{"compound": "Ni2MnIn", "space_group": "Fm-3m", "system": "(110) surface, 6.3 Å film", "method": "AM05", "work function [eV]": 4.32}
{"compound": "Ca6Sn2O", "space_group": "Fm-3m", "system": "(111) surface, 11.2 Å film", "method": "r2SCAN meta-GGA", "work function [eV]": 3.34}
{"compound": "Ag2HgGeS4", "space_group": "I-42m, #121", "system": "substitutional P on the S site, 1-in-16 replacement", "method": "HSE06 hybrid DFT", "calculated gap between filled and empty levels [eV]": 0.000}
{"compound": "PbB2O3F2", "space_group": "P31m, #157", "system": "isolated sheet, 1L", "method": "TPSS", "remark": "doubtful", "ionization energy [eV]": 10.88}
{"compound": "strontium tellurate (010)", "space_group": "P2/c, #13", "system": "film 12.1 angstroms in thickness", "method": "PBEsol+D3(BJ)", "calculated band gap [eV]": 1.93}
{"compound": "IrRh4 (10-11)", "space_group": "R-3m, #166", "system": "film 4.6 angstroms in thickness", "method": "N12", "work function [eV]": 4.84}
{"compound": "TiMoMn4", "space_group": "F-43m", "system": "Cd substituting for Mn, 1 in 16", "method": "DFT (PBEsol)", "substitution energy [eV]": 2.40}
{"compound": "TiGeO4", "system": "(100) surface slab, around 9 Å in thickness, indices relative to the ordered structure's axes, outermost Ti exchanged for Nb", "method": "r2SCAN meta-GGA", "remark": "doubtful", "work function [eV]": 4.45}